Computed values

Bi(OH)Te·2H<sub>2</sub>O (Cm); HSE06 with spin-orbit coupling; proportion of Rashba-type spin texture at the VB edge calculated with HSE06: 55 %
Hg3O2 (R32); HSE06 with spin-orbit coupling; proportion of Rashba-type spin texture at the VB edge calculated with HSE06: 41 %
PbC<sub>2</sub>NH<sub>8</sub>I<sub>2</sub>Br (P1); HSE06 with spin-orbit coupling; proportion of Rashba-type spin texture at the VB edge calculated with HSE06: 66 %
FrPbF3 (R3m); HSE06 with spin-orbit coupling; proportion of Rashba-type spin texture at the VB edge calculated with HSE06: 100 %
(NH<sub>4</sub>)<sub>3</sub>Pb<sub>3</sub>BiTe<sub>4</sub>F<sub>4</sub> (P3m1); HSE06 with spin-orbit coupling; proportion of Rashba-type spin texture at the VB edge calculated with HSE06: 100 %